{"compound": "ordered CaSe0.25S0.75", "space_group": "#221", "method": "EOM-CCSD", "average optical absorption energy of the F center from EOM-CCSD [eV]": 3.36, "F-centre transition energy (lowest band component, EOM-CCSD) [eV]": 3.36, "F-center band splitting (EOM-CCSD) [eV]": 0.00}
{"compound": "Mg5SeS4", "space_group": "I4/mmm", "method": "EOM-CCSD", "average optical absorption energy of the F center from EOM-CCSD [eV]": 3.44, "F-centre transition energy (lowest band component, EOM-CCSD) [eV]": 3.44, "F-center band splitting (EOM-CCSD) [eV]": 0.00}
{"compound": "Cs3Ca2Cl7", "space_group": "#139", "method": "EOM-CCSD", "average optical absorption energy of the F center from EOM-CCSD [eV]": 2.59, "F-centre transition energy (lowest band component, EOM-CCSD) [eV]": 2.44, "F-center band splitting (EOM-CCSD) [eV]": 0.44}
{"compound": "ordered SrTe0.5S0.5", "space_group": "#166", "method": "EOM-CCSD", "average optical absorption energy of the F center from EOM-CCSD [eV]": 2.61, "F-centre transition energy (lowest band component, EOM-CCSD) [eV]": 2.134, "F-center band splitting (EOM-CCSD) [eV]": 0.72}